Computed values

r2SCAN+U run on Mo2SrKO6 (space group No. 216) finished: mass per unit volume = 5.44 g/cm³, energy relative to competing phases = 18 meV/atom
r2SCAN+rVV10 run on Hf2CdSrO6 (space group No. 146) finished: mass per unit volume = 8.27 g/cm³, energy relative to competing phases = 40 meV/atom, cohesive energy (E_coh) = 6.62 eV atom⁻¹
r2SCAN+rVV10 run on BS (space group No. 166) finished: mass per unit volume = 2.58 g/cm³, energy relative to competing phases = 10 meV/atom, cohesive energy (E_coh) = 5.17 eV atom⁻¹
GGA-PBE run on elpasolite K2LiAlF6 (space group Fm-3m) finished: mass per unit volume = 2.95 g/cm³, energy relative to competing phases = -19 meV/atom, cohesive energy (E_coh) = 4.57 eV atom⁻¹; vs measured: K2LiAlF6 (high-temperature form, P3m1): density 2.996 g/cm³ (single crystal, directly measured density)
r²SCAN run on CoO2 (space group No. 122) finished: mass per unit volume = 2.67 g/cm³, cohesive energy (E_coh) = 4.33 eV atom⁻¹
r²SCAN run on V2YCsO7 (space group No. 160) finished: mass per unit volume = 3.29 g/cm³, energy relative to competing phases = 34 meV/atom, cohesive energy (E_coh) = 6.02 eV atom⁻¹
r2SCAN+U run on FeLiAs2O7 (space group No. 5) finished: mass per unit volume = 4.19 g/cm³, energy relative to competing phases = -16 meV/atom
r2SCAN+rVV10 run on K2PtI4 (space group P4/mmm) finished: mass per unit volume = 4.58 g/cm³, energy relative to competing phases = 45 meV/atom, cohesive energy (E_coh) = 2.97 eV atom⁻¹
GGA-PBE run on TiCu4Se4 (space group No. 111) finished: mass per unit volume = 5.41 g/cm³, energy relative to competing phases = 7 meV/atom, cohesive energy (E_coh) = 3.80 eV atom⁻¹
r2SCAN+D4 run on C2N4S2 (space group No. 12) finished: mass per unit volume = 1.89 g/cm³
r²SCAN run on Al4Gd (space group No. 139) finished: mass per unit volume = 4.41 g/cm³, energy relative to competing phases = 93 meV/atom, cohesive energy (E_coh) = 3.95 eV atom⁻¹, N(EF) = 0.50 per eV per atom; vs measured: Al4Gd (phase not stated): density 4.568 g/cm³ (X-ray density)
GGA-PBE run on CsInS2 (space group I4/mcm) finished: mass per unit volume = 4.06 g/cm³, energy relative to competing phases = 70 meV/atom, cohesive energy (E_coh) = 3.20 eV atom⁻¹